crystal & space group & method & remark & result \\
\hline
AgIn$_{3}$As$_{2}$Se$_{2}$ & P$\bar{4}$m2 & Boltzmann equation in r2SCAN & without scattering by electrons & ratio of the best direction's lattice thermal conductivity to the worst's at 300 K by the Boltzmann equation in r2SCAN 2.15; lattice thermal conductivity in its worst direction at 300 K by the Boltzmann equation in r2SCAN 1.20 W/(m K); mean lattice thermal conductivity at 300 K by the Boltzmann equation in r2SCAN 2.13 W/(m K) \\
Cu$_{3}$Ga$_{3}$SiSe$_{8}$ & P$\bar{4}$ & Boltzmann equation in r2SCAN & - & ratio of the best direction's lattice thermal conductivity to the worst's at 300 K by the Boltzmann equation in r2SCAN 1.13; lattice thermal conductivity in its worst direction at 300 K by the Boltzmann equation in r2SCAN 5.75 W/(m K); mean width of the phonons, as a share of their frequency, in r2SCAN at 300 K 1.5 %; mean lattice thermal conductivity at 300 K by the Boltzmann equation in r2SCAN 6.00 W/(m K) \\
defect chalcopyrite HgIn$_{2}$Te$_{4}$ & - & Boltzmann equation in r2SCAN+rVV10 & - & ratio of the best direction's lattice thermal conductivity to the worst's at 300 K by the Boltzmann equation in r2SCAN 1.06; lattice thermal conductivity in its worst direction at 300 K by the Boltzmann equation in r2SCAN 1.45 W/(m K); mean width of the phonons, as a share of their frequency, in r2SCAN with dispersion forces at 300 K 1.6 %; mean lattice thermal conductivity at 300 K by the Boltzmann equation in r2SCAN 1.51 W/(m K) \\
CaFeTeO$_{6}$ & C2 & Boltzmann equation in r2SCAN & without scattering by spins & ratio of the best direction's lattice thermal conductivity to the worst's at 300 K by the Boltzmann equation in r2SCAN 2.03; lattice thermal conductivity in its worst direction at 300 K by the Boltzmann equation in r2SCAN 4.58 W/(m K); mean lattice thermal conductivity in r2SCAN at 300 K 7.65 W/(m K) \\
MgZn$_{2}$Te$_{3}$ & Cc & Boltzmann equation in r2SCAN+rVV10 & - & ratio of the best direction's lattice thermal conductivity to the worst's at 300 K by the Boltzmann equation in r2SCAN 1.12; lattice thermal conductivity in r2SCAN with dispersion forces at 300 K in the worst direction 11 W/(m K); mean width of the phonons, as a share of their frequency, at 300 K by the Boltzmann equation in r2SCAN 1.03 %; mean lattice thermal conductivity at 300 K by the Boltzmann equation in r2SCAN 11.58 W/(m K) \\
Ca$_{4}$Fe$_{9}$O$_{17}$ & C2 & Boltzmann equation in r2SCAN+rVV10 & without scattering by electrons or spins & ratio of the best direction's lattice thermal conductivity to the worst's at 300 K by the Boltzmann equation in r2SCAN 1.41; lattice thermal conductivity in its worst direction at 300 K by the Boltzmann equation in r2SCAN 4.26 W/(m K); mean lattice thermal conductivity in r2SCAN with dispersion forces at 300 K 5.39 W/(m K) \\
MgVO$_{3}$ & Cmcm & Boltzmann equation in r2SCAN & without scattering by spins & ratio of the best direction's lattice thermal conductivity to the worst's at 300 K by the Boltzmann equation in r2SCAN 1.36; lattice thermal conductivity in its worst direction at 300 K by the Boltzmann equation in r2SCAN 10.27 W/(m K); mean lattice thermal conductivity in r2SCAN at 300 K 12.67 W/(m K) \\
CdZn$_{2}$S$_{3}$ & Cc & Boltzmann equation in r2SCAN & - & ratio of the best direction's lattice thermal conductivity to the worst's at 300 K by the Boltzmann equation in r2SCAN 1.14; lattice thermal conductivity in its worst direction at 300 K by the Boltzmann equation in r2SCAN 9.96 W/(m K); mean width of the phonons, as a share of their frequency, in r2SCAN at 300 K 1.4 %; mean lattice thermal conductivity at 300 K by the Boltzmann equation in r2SCAN 10.60 W/(m K) \\
Sr$_{4}$RuO$_{6}$ & R$\bar{3}$c & Boltzmann equation in r2SCAN & without scattering by spins & ratio of the best direction's lattice thermal conductivity to the worst's at 300 K by the Boltzmann equation in r2SCAN 1.29; lattice thermal conductivity in its worst direction at 300 K by the Boltzmann equation in r2SCAN 3.88 W/(m K); mean lattice thermal conductivity in r2SCAN at 300 K 4.26 W/(m K) \\
CuCdAlTe3 & Cm & Boltzmann equation in r2SCAN & - & ratio of the best direction's lattice thermal conductivity to the worst's at 300 K by the Boltzmann equation in r2SCAN 1.28; lattice thermal conductivity in its worst direction at 300 K by the Boltzmann equation in r2SCAN 4.89 W/(m K); mean width of the phonons, as a share of their frequency, in r2SCAN at 300 K 1.5 %; mean lattice thermal conductivity at 300 K by the Boltzmann equation in r2SCAN 5.42 W/(m K) \\
MgSnSb$_{2}$ & I$\bar{4}$2d & Boltzmann equation in r2SCAN+rVV10 & - & ratio of the best direction's lattice thermal conductivity to the worst's at 300 K by the Boltzmann equation in r2SCAN 1.01; lattice thermal conductivity in its worst direction at 300 K by the Boltzmann equation in r2SCAN 7.88 W/(m K); mean width of the phonons, as a share of their frequency, in r2SCAN with dispersion forces at 300 K 0.9 %; mean lattice thermal conductivity at 300 K by the Boltzmann equation in r2SCAN 7.90 W/(m K) \\
digold trioxide (Au$_{2}$O$_{3}$) & Fdd2 & Boltzmann equation in r2SCAN & - & ratio of the best direction's lattice thermal conductivity to the worst's at 300 K by the Boltzmann equation in r2SCAN 2.67; lattice thermal conductivity in its worst direction at 300 K by the Boltzmann equation in r2SCAN 19.14 W/(m K); mean width of the phonons, as a share of their frequency, in r2SCAN at 300 K 0.6 %; mean lattice thermal conductivity at 300 K by the Boltzmann equation in r2SCAN 36.28 W/(m K) \\
ZnMnCr$_{4}$S$_{8}$ & F$\bar{4}$3m & Boltzmann equation in r2SCAN & without scattering by spins & ratio of the best direction's lattice thermal conductivity to the worst's at 300 K by the Boltzmann equation in r2SCAN 1.00; lattice thermal conductivity in its worst direction at 300 K by the Boltzmann equation in r2SCAN 17.07 W/(m K); mean lattice thermal conductivity in r2SCAN at 300 K 17.1 W/(m K) \\
Sr3Zn2P4 & C2/m & Boltzmann equation in r2SCAN & without scattering by electrons & ratio of the best direction's lattice thermal conductivity to the worst's at 300 K by the Boltzmann equation in r2SCAN 1.43; lattice thermal conductivity in its worst direction at 300 K by the Boltzmann equation in r2SCAN 2.77 W/(m K); mean lattice thermal conductivity in r2SCAN at 300 K 3.32 W/(m K) \\
Ga$_{7}$AlO$_{12}$ & P$\bar{1}$ & Boltzmann equation in r2SCAN & - & ratio of the best direction's lattice thermal conductivity to the worst's at 300 K by the Boltzmann equation in r2SCAN 1.52; lattice thermal conductivity in its worst direction at 300 K by the Boltzmann equation in r2SCAN 10.58 W/(m K); mean width of the phonons, as a share of their frequency, at 300 K by the Boltzmann equation in r2SCAN 1.30 %; mean lattice thermal conductivity at 300 K by the Boltzmann equation in r2SCAN 13.21 W/(m K); mean lattice thermal conductivity in r2SCAN at 300 K in grains of 20 nm 3.9 W/(m K) \\
Ca$_{2}$AgCoN$_{2}$ & Pmmm & Boltzmann equation in r2SCAN & without scattering by spins & ratio of the best direction's lattice thermal conductivity to the worst's at 300 K by the Boltzmann equation in r2SCAN 7.54; lattice thermal conductivity in its worst direction at 300 K by the Boltzmann equation in r2SCAN 1.96 W/(m K); mean lattice thermal conductivity at 300 K by the Boltzmann equation in r2SCAN 7.16 W/(m K) \\
hübnerite (manganese(II) tungstate) & - & Boltzmann equation in r2SCAN+rVV10 & without scattering by spins & ratio of the best direction's lattice thermal conductivity to the worst's at 300 K by the Boltzmann equation in r2SCAN 2.07; lattice thermal conductivity in its worst direction at 300 K by the Boltzmann equation in r2SCAN 4.40 W/(m K); mean lattice thermal conductivity at 300 K by the Boltzmann equation in r2SCAN 6.51 W/(m K) \\
MgCd$_{2}$Te$_{3}$ & Cc & Boltzmann equation in r2SCAN & - & ratio of the best direction's lattice thermal conductivity to the worst's at 300 K by the Boltzmann equation in r2SCAN 1.07; lattice thermal conductivity in its worst direction at 300 K by the Boltzmann equation in r2SCAN 3.86 W/(m K); mean width of the phonons, as a share of their frequency, at 300 K by the Boltzmann equation in r2SCAN 1.56 %; mean lattice thermal conductivity in r2SCAN at 300 K 4 W/(m K) \\
Gd$_{3}$AlO & Pm$\bar{3}$m & Boltzmann equation in r2SCAN & without scattering by electrons or spins; metallic, and in good metals electrons carry most of the heat; the lattice part leaves out scattering by electrons, so may be too high & ratio of the best direction's lattice thermal conductivity to the worst's at 300 K by the Boltzmann equation in r2SCAN 1.00; lattice thermal conductivity in its worst direction at 300 K by the Boltzmann equation in r2SCAN 7.31 W/(m K); mean lattice thermal conductivity at 300 K by the Boltzmann equation in r2SCAN 7.31 W/(m K) \\
BaCaCoN$_{2}$ & C2/m & Boltzmann equation in r2SCAN & without scattering by spins & ratio of the best direction's lattice thermal conductivity to the worst's at 300 K by the Boltzmann equation in r2SCAN 1.71; lattice thermal conductivity in its worst direction at 300 K by the Boltzmann equation in r2SCAN 3.52 W/(m K); mean lattice thermal conductivity at 300 K by the Boltzmann equation in r2SCAN 4.84 W/(m K) \\
Gd$_{4}$Te$_{7}$ & P$\bar{4}$m2 & Boltzmann equation in r2SCAN & without scattering by electrons or spins; metallic, and in good metals electrons carry most of the heat; the lattice part leaves out scattering by electrons, so may be too high & ratio of the best direction's lattice thermal conductivity to the worst's at 300 K by the Boltzmann equation in r2SCAN 1.79; lattice thermal conductivity in its worst direction at 300 K by the Boltzmann equation in r2SCAN 1.56 W/(m K); mean lattice thermal conductivity in r2SCAN at 300 K 2.4 W/(m K) \\
Al6IrO12 & R-3 & Boltzmann equation in r2SCAN & without scattering by spins & ratio of the best direction's lattice thermal conductivity to the worst's at 300 K by the Boltzmann equation in r2SCAN 1.11; lattice thermal conductivity in its worst direction at 300 K by the Boltzmann equation in r2SCAN 8.90 W/(m K); mean lattice thermal conductivity in r2SCAN at 300 K 9.23 W/(m K) \\
Er$_{2}$InH$_{2}$ & I4/mmm & Boltzmann equation in r2SCAN & without scattering by electrons; metallic, and in good metals electrons carry most of the heat; the lattice part leaves out scattering by electrons, so may be too high & ratio of the best direction's lattice thermal conductivity to the worst's at 300 K by the Boltzmann equation in r2SCAN 1.03; lattice thermal conductivity in its worst direction at 300 K by the Boltzmann equation in r2SCAN 9.77 W/(m K); mean lattice thermal conductivity in r2SCAN at 300 K 9.87 W/(m K) \\
La$_{3}$AgO & Cmcm & Boltzmann equation in r2SCAN & without scattering by electrons; metallic, and in good metals electrons carry most of the heat; the lattice part leaves out scattering by electrons, so may be too high & ratio of the best direction's lattice thermal conductivity to the worst's at 300 K by the Boltzmann equation in r2SCAN 1.55; lattice thermal conductivity in its worst direction at 300 K by the Boltzmann equation in r2SCAN 1.10 W/(m K); mean lattice thermal conductivity in r2SCAN at 300 K 1.5 W/(m K) \\
Mn$_{4}$RhS$_{8}$ & C2/m & Boltzmann equation in r2SCAN & without scattering by electrons or spins & ratio of the best direction's lattice thermal conductivity to the worst's at 300 K by the Boltzmann equation in r2SCAN 1.56; lattice thermal conductivity in its worst direction at 300 K by the Boltzmann equation in r2SCAN 4.23 W/(m K); mean lattice thermal conductivity in r2SCAN at 300 K 5.42 W/(m K) \\
HgZnSn$_{2}$As$_{4}$ & I$\bar{4}$ & Boltzmann equation in r2SCAN+rVV10 & without scattering by electrons & ratio of the best direction's lattice thermal conductivity to the worst's at 300 K by the Boltzmann equation in r2SCAN 1.10; lattice thermal conductivity in its worst direction at 300 K by the Boltzmann equation in r2SCAN 3.65 W/(m K); mean lattice thermal conductivity at 300 K by the Boltzmann equation in r2SCAN 3.89 W/(m K) \\
Gd3InO6 & R-3 & Boltzmann equation in r2SCAN & without scattering by spins & ratio of the best direction's lattice thermal conductivity to the worst's at 300 K by the Boltzmann equation in r2SCAN 1.15; lattice thermal conductivity in its worst direction at 300 K by the Boltzmann equation in r2SCAN 9.68 W/(m K); mean lattice thermal conductivity in r2SCAN at 300 K 10.6 W/(m K) \\